DFT results

Crystal, Space group, Case, Theory, Remark, Result
GaN, P6_3mc, "ordered alloy with Sc on 1 of 8 Ga sites, wurtzite structure, neutral Ga7ScN8 cell of symmetry P3m1, in tension along [0001], other stresses relaxed", HSE06 on r²SCAN geometries, not checked against measurements; earlier instabilities weren't tested, ideal tensile strength estimated at the r2SCAN peak strain 30.5 GPa
Ru, P6_3/mmc, "ordered alloy with Te on 1 of 16 Ru sites, neutral Ru15Te cell of symmetry P-6m2, in tension along [0001], other stresses relaxed", RPBE, not checked against measurements; earlier instabilities weren't tested; the pure host has one before its peak, ideal tensile strength (first maximum of the true stress) 29.6 GPa; critical engineering strain ε_c at peak tensile stress 11.2 %; change in ideal tensile strength relative to the pure host -25.7 %
Ge, Fd-3m, "ordered alloy with Mg on 1 of 16 Ge sites, neutral Ge15Mg cell of symmetry F-43m, in tension along [111], other stresses relaxed", GGA-PBEsol, not checked against measurements; earlier instabilities weren't tested, ideal tensile strength (first maximum of the true stress) 10.4 GPa; critical engineering strain ε_c at peak tensile stress 17.5 %; change in ideal tensile strength relative to the pure host -23.2 %
InP, P6_3mc, "wurtzite structure, in tension along [2-1-10], other stresses relaxed", GGA-PBEsol, the same calculation in r2SCAN missed its lab check, ideal tensile strength (first maximum of the true stress) 10.1 GPa